bare β-Ga2O3(010), ordered monolayer of the amine C12H27N (R-NH2 → RNH2*, R = dodecyl) | optB88-vdW on rev-vdW-DF2 geometries (remark: not checked against measurements; the uncoated surface has a lower, rebuilt form; a small difference, which magnifies errors; at one density or more, includes a rearrangement of the surface) | differential reaction energy per molecule from 1.46 to 2.91 molecules/nm² (negative = favorable): -2.7 eV | differential reaction energy per molecule from 2.91 to 4.37 molecules/nm² (negative = favorable): -2.7 eV
an N dangling bond (backed by three Ga) near the interface of Al2SiO5 on GaN(0001), 1.1 Å into the GaN from interface 2, the N face, (000-1), of GaN against Al2SiO5, total charge +1, reaction: among the atoms of N-H + H on an anion, a step that breaks N-H and O-H and forms N-H and O-H | HISS + transition-state theory with a kT/h prefactor (remark: one path at one site in one model; a more direct path may be much lower; more than one step, with one saddle converged; the reactants have a lower arrangement; not checked against measurements) | log10(k_f/s⁻¹) with zero-point energy correction at 125 °C: -9.9 | log10(k_f/s⁻¹) with zero-point energy correction at 400 °C: -0.3
hydroxylated (101) face of α-cristobalite SiO2 with 4.9 OH nm⁻² present as single silanols, band of the O-H stretch of hydrogen-bonded OH bonded to Si (one mode per cell) at the reacting site after the step O-HfCl2(OH)* + H2O → O-HfCl(OH)2* + HCl (earlier: HfCl4 binds at O-H and loses Cl as HCl, then H2O replaces the grafted group's Cl with OH, releasing HCl), cell area 1.6 nm² | r2SCAN+rVV10 (remark: such values missed their lab check in r2SCAN+rVV10; the product may have lower forms; rough for a hydrogen-bonded group) | 0→1 transition wavenumber (Morse oscillator estimate): 3091 cm^-1
hydrogen-terminated germanium (111) with one Ge-H bond per top-layer atom, etch step (*Ge)GeI3 + H(g) → *Ge• + GeHI3(g) (H• breaking the last Ge-Ge back bond), 1.25 nm² surface cell | r2SCAN+rVV10 (remark: its k-points omit Γ, so the gap may be too wide) | highest occupied orbital energy of the initial slab on the absolute vacuum scale: -5.19 eV | slab LUMO energy vs. vacuum before the reaction step: -4.01 eV
bare Si0.5Ge0.5(100) with buckled dimers (p(2×2)), etch step CH2F2(g) → CH2F (on 1 Ge) + F (on 1 Si) (CH2F2 breaking its C-F bond), 1.22 nm² surface cell | HSE06-D3(BJ)//r2SCAN+rVV10 (remark: its k-points omit Γ, so the gap may be too wide; one random arrangement of the alloy) | calculated energy gap E_g of the thin slab with its surface states prior to the reaction: 0.92 eV | highest occupied orbital energy of the initial slab on the absolute vacuum scale: -5.42 eV | slab LUMO energy vs. vacuum before the reaction step: -4.51 eV | calculated electronic band gap of the thin slab in the transition structure, with surface states included: 0.99 eV | calculated E_g of the thin slab with adsorbed products, surface states included: 0.85 eV
reaction Ru(C6H6)(chd)* → Ru(cyclo[CCHCHCHCHCH])(chd)* + H* on Ru(10-11), chd: 1,3-cyclohexadiene | harmonic transition-state theory on RPBE//rev-vdW-DF2 (remark: an adsorbate's ring lies on the surface, and has nearly left its metal) | log10 of the reverse rate coefficient in s⁻¹ per surface site at 300 °C, for unit coverages of the reacting species: -12.3
the gas-phase reaction Ta(SiCl3)Cl4 → TaCl4 + SiCl3 | a collision-limit estimate on r2SCAN-D4//PBE0-D3(BJ) (remark: not checked against measurements) | log10 of an upper bound on the high-pressure rate constant in s⁻¹ at 200 °C: 0.2
one N atom on free-standing monolayer h-BN with a four-atom hole (one N and its three neighbours) whose 6 rim atoms each carry one H, atom at the site where it lands | rev-vdW-DF2 on r2SCAN+rVV10 geometries (remark: bonds of the sheet break open) | net spin magnetic moment μ_s: 1 μ_B
ferroelectric orthorhombic HfO2, Ti_Hf-H_i pair, charge -2, spin 1/2, about C1 symmetry, nucleus: O with 1 Ti at 2.12 Å and 3 Hf at 2.13 to 2.23 Å, 2.12 Å from the atom with the most spin | hybrid DFT (HSE06) (remark: the electron may be partly the host's own) | ¹⁷O isotropic hyperfine coupling constant: 2.92 MHz | ¹⁷O anisotropic HFCC A_aniso (A∥ = A_iso + 2A_aniso): -1.80 MHz | ¹⁷O quadrupolar coupling constant C_Q: -0.98 MHz | nuclear quadrupole coupling asymmetry η: 0.61 | Voronoi atomic spin population ρ: 0.014 electrons
clean (-111)-oriented monoclinic ZrO2 surface, surface O atom (bonded to 2 Zr, and to Zn of the adsorbate; 0.1 Å above the adsorbate-free surface's top heavy atom; one of 2 alike) beside the adsorbed product of the step ZnEt* → Zn* + Et* (earlier: ZnEt2 dissociates at its bond to Et), surface concentration Γ = 0.75 nm⁻² | r2SCAN+rVV10 (remark: the product may have lower forms) | length of the shortest oxygen–zirconium bond: 2.10 Å | longest O–Zr bond: 2.22 Å | O(surface)-Zn(adsorbate) bond distance: 1.83 Å
an uncharged 180° domain wall in an SnS-type monolayer of PbGeS2 (Ge and S above, Pb and S below), started between two rows, two walls per 6 cells | DFT-LDA (remark: not checked against measurements; the wall may be at a saddle, and functionals differ widely) | DW energy E_DW (negative if the striped state is preferred): 40.01 meV/Å | peak polar displacement between the walls normalised to that of the uniformly polarised layer: 1.04
diamond cubic Si in Fd-3m, S_Si-Sn_Si pair, lowest formation energy configuration for each q | DFT (r2SCAN) | Ω_rel at q = 0: 9.8 Å3 | slope of the defect formation energy versus biaxial strain in the (001) plane (tensile positive) for charge state 0: -75 meV/% | dE_f/dε for uniaxial stress ∥ [110] (ε > 0 in tension, q = 0, min. over orientations): -49 meV/% | dE_f/dε for uniaxial stress ∥ [110] (ε > 0 in tension, q = 0, max. over orientations): -22 meV/%